DFT results

We ran r2SCAN+D3(BJ) on a sheet of Cu2MoCl6 (R-3) (1 layer) and found that its density of states within about 0.2 eV of the Fermi energy is 0.546 states/eV per atom, its spin polarization near EF is 99.93 % and its largest on-site spin moment is 2.068 Bohr magnetons.
When orthorhombic ZnGaNS (Pmc21) is calculated with PBEsol, the formation enthalpy is -0.52 eV per atom.
When a substitutional Au impurity at the Zn site (next to 4 Ca and 4 Sr) in tetragonal ordered Sr0.5Ca1.5Zn (P4mm) (1 in every 8 substituted) is calculated with r2SCAN+D3(BJ)-ATM+SOC, the density of states within about 0.4 eV of the Fermi energy is 0.770 states/eV per atom.
When the (11-20) surface of CsSrBr3 (R3c) (4.2 Å film) is calculated with HSE06, the theoretical band gap is 5.00 eV.
We ran PBEsol on hexagonal Hf5MoN6 (P-62m) and found that its B0 is 286 GPa.
When monoclinic Fr3CuAg2Sb2 (C2/m) is calculated with PET-MAD-S 1.6 (machine-learned potential), the elastic-constant Debye temperature TD is 92.58 K.
When the neutral Sr self-interstitial in tetragonal SrNi4SbAs2 (P4/mmm) (relative to the pure elements, supercell of 32 atoms) is calculated with r2SCAN, the formation energy E_f is 2.71 eV.
When orthorhombic zinc metavanadate(110) (Amm2) (5.6-Å-thick slab) is calculated with OFR2, the ionization energy is 7.42 eV.
We ran r2SCAN on cubic TiVCrMn(110) (F-43m) (4.1-Å-thick slab) and found that its mean nearest-neighbour distance is 2.324 angstrom, its film thickness (nucleus to nucleus) is 2.451 angstrom and its minimum atomic pair distance r_min is 2.257 angstrom.
We ran HSE06 on a (110)-oriented film of Co2Pt (approx. thickness: 7 Å, orientation: {100} (parent cubic basis), substitution: Rh for outermost Co) and found that its theoretical band gap is 0.00 eV.
When monoclinic MgPbSSe (C2/m) is calculated with PBEsol, the average volume per atom is 22.9 Å³/atom.
When orthorhombic Ir6CoGa5 (Immm) is calculated with PBEsol (remark: without LO-TO splitting), the highest phonon wavenumber at q = 0 (without LO–TO splitting) is 244 1/cm.
When a substitutional Ta impurity at the Sn site in monoclinic Hf2SnGeO8 (Pm) (1 in every 4 substituted) is calculated with r2SCAN+D3(BJ)-ATM, the net μ_spin per cell is 0.926 Bohr magnetons and the largest on-site spin moment is 0.365 Bohr magnetons.
We ran SCAN0 on triclinic MgZn3Cd2S4Se2 (P1) and found that its power reflection coefficient at 589 nm is 14.50 %, its index of refraction n for 589 nm light is 2.230, its 589 nm extinction coefficient is 0.000, its index of refraction n for 193 nm light is 2.993 and its 193 nm extinction coefficient is 1.103.
When tetragonal Mg2AgAlSe4(100) (I-42m) (8.9-Å-thick slab) is calculated with HSE06, the mean nearest-neighbour distance is 2.421 angstrom, the film thickness (nucleus to nucleus) is 9.213 angstrom and the minimum atomic pair distance r_min is 2.311 angstrom.
When Al3N2P (I-4m2) is calculated with PBEsol, the density of states within about 0.4 eV of the Fermi energy is 0.052 states/eV per atom.